DFT results

## CH₂NH₂_ad → CHNH₂_ad + H_ad on the (010) facet of ScSi terminated by both Sc and Si (axis lengths c < a < b)
harmonic transition-state theory on r²SCAN+rVV10//rev-vdW-DF2 results
remark: the same calculation in rev-vdW-DF2 missed its lab check on barriers
log₁₀ of the forward rate constant k_f (s⁻¹) at 200 °C: -3.8
log₁₀ of the forward rate constant k_f (s⁻¹) at 300 °C: -0.9
log₁₀ of the forward rate constant k_f (s⁻¹) at 400 °C: 1.2
log10 of the reverse rate coefficient in s⁻¹ per surface site at 300 °C, for unit coverages of the reacting species: 5.0

## reaction MoCp2Cl2* → MoCpCl2* + (Cp)* on Mo(110)
harmonic transition-state theory on r²SCAN+rVV10//rev-vdW-DF2 results
remark: the same calculation in rev-vdW-DF2 missed its lab check on barriers; the path may rise further; it probably has a faster way to split; only an estimate, as no saddle converged; further bonds break past the saddle
log₁₀ of the forward rate constant k_f (s⁻¹) at 200 °C: 11.5
log₁₀ of the forward rate constant k_f (s⁻¹) at 300 °C: 11.8
log₁₀ of the forward rate constant k_f (s⁻¹) at 400 °C: 11.9
log10 of the reverse rate coefficient in s⁻¹ per surface site at 300 °C, for unit coverages of the reacting species: -15.9
log10 of the reaction probability per gas-surface collision at 300 °C: 0.0

## CH₃NH dissociation into CH₃ and NH on the Ni-terminated (100) surface of δ-Ni₂Si (lattice axes b < a < c)
harmonic transition-state theory on optB88-vdW//rev-vdW-DF2 results
remark: the same calculation in rev-vdW-DF2 missed its lab check on barriers
log₁₀ of the forward rate constant k_f (s⁻¹) at 200 °C: -3.9
log₁₀ of the forward rate constant k_f (s⁻¹) at 300 °C: -0.8
log₁₀ of the forward rate constant k_f (s⁻¹) at 400 °C: 1.3
log10 of the reverse rate coefficient in s⁻¹ per surface site at 300 °C, for unit coverages of the reacting species: 1.2

## the reaction SiBrI* → SiBr* + I* on Si-terminated Mo3Si(110)
harmonic transition-state theory on r²SCAN+rVV10//rev-vdW-DF2 results
remark: the same calculation in rev-vdW-DF2 missed its lab check on barriers
log₁₀ of the forward rate constant k_f (s⁻¹) at 200 °C: 10.9
log₁₀ of the forward rate constant k_f (s⁻¹) at 300 °C: 11.2
log₁₀ of the forward rate constant k_f (s⁻¹) at 400 °C: 11.5
log10 of the reverse rate coefficient in s⁻¹ per surface site at 300 °C, for unit coverages of the reacting species: 9.4

## Al(CH₃)Cl(a) → Al(CH₃)(a) + Cl(a) on CoAl(110)-Al/Co
harmonic transition-state theory on RPBE//rev-vdW-DF2 results
log₁₀ of the forward rate constant k_f (s⁻¹) at 200 °C: 10.6
log₁₀ of the forward rate constant k_f (s⁻¹) at 300 °C: 10.8
log₁₀ of the forward rate constant k_f (s⁻¹) at 400 °C: 11.0
log10 of the reverse rate coefficient in s⁻¹ per surface site at 300 °C, for unit coverages of the reacting species: 9.4

## decomposition of surface-bound AlCl₂ to surface-bound AlCl and chlorine adatom on Rh(111)
harmonic transition-state theory on rev-vdW-DF2 results
remark: this method missed its lab check on barriers
log₁₀ of the forward rate constant k_f (s⁻¹) at 200 °C: 10.6
log₁₀ of the forward rate constant k_f (s⁻¹) at 300 °C: 11.0
log₁₀ of the forward rate constant k_f (s⁻¹) at 400 °C: 11.2
log10 of the reverse rate coefficient in s⁻¹ per surface site at 300 °C, for unit coverages of the reacting species: 9.3

## CCCCC* → CCCC* + C* on Al-terminated RuAl(100)
harmonic transition-state theory on optB88-vdW//rev-vdW-DF2 results
remark: the same calculation in rev-vdW-DF2 missed its lab check on barriers; a much lower path may exist
log₁₀ of the forward rate constant k_f (s⁻¹) at 200 °C: -7.8
log₁₀ of the forward rate constant k_f (s⁻¹) at 300 °C: -4.1
log₁₀ of the forward rate constant k_f (s⁻¹) at 400 °C: -1.4
log10 of the reverse rate coefficient in s⁻¹ per surface site at 300 °C, for unit coverages of the reacting species: 4.9

## reaction ring-C6* → chain-C6* on Si-terminated tetragonal MoSi2(112), chain-C6: a chain of bare carbon atoms, ring-C6: a ring of bare carbon atoms
harmonic transition-state theory on RPBE//rev-vdW-DF2 results
remark: a pose that displaces a surface atom is lower; the surface itself rearranges
log₁₀ of the forward rate constant k_f (s⁻¹) at 200 °C: 3.9
log₁₀ of the forward rate constant k_f (s⁻¹) at 300 °C: 5.5
log₁₀ of the forward rate constant k_f (s⁻¹) at 400 °C: 6.7